DFT results

Formula & Symmetry & System & Functional & Result \\
\hline
HgIrLi$_{2}$ & I4/mmm & - & DFT (PBEsol) & DOS within ~0.2 eV of E$_{F}$ 0.398 states/eV per atom \\
Cd3Zn4SSe6 & Cm & +0.75% uniaxial strain along [010] & DFT (PBEsol) & atomic volume 24.3 Å3/atom \\
O$_{4}$PdPtRb$_{2}$ & Amm2 & +2.4% equibiaxial strain in (100), other strain components zero & DFT (r2SCAN) & DOS within ~0.2 eV of E$_{F}$ 0.735 states/eV per atom; energy difference ΔE with respect to the unstrained lattice 4.107 meV/atom; ⟨σ$_{∥}$⟩ (tension positive) 1.414 GPa \\
SrMg4Ag5 & P4/mmm & - & DFT (PBEsol) & formation energy -0.21 eV atom⁻¹ \\
Cr$_{2}$V$_{3}$ & I4/mmm & - & WC & DOS within ~0.2 eV of E$_{F}$ 1.179 states/eV per atom \\
SnPt2Se6 & C2/m & -0.5% uniaxial strain along [010] & r2SCAN+D3(BJ) & atomic volume 23.3 Å3/atom \\
Ge$_{3}$NiS$_{4}$ & Pmmm & - & MACE-MPA-0 (machine-learned potential) & formation energy -0.15 eV atom⁻¹ \\
vanadium dioxide (VO$_{2}$) & Pa$\bar{3}$ & - & DFT (PBEsol) & DOS within ~0.4 eV of E$_{F}$ 0.654 states/eV per atom; degree of spin polarisation around E$_{F}$ 96.50 %; maximum local spin moment 0.891 μB \\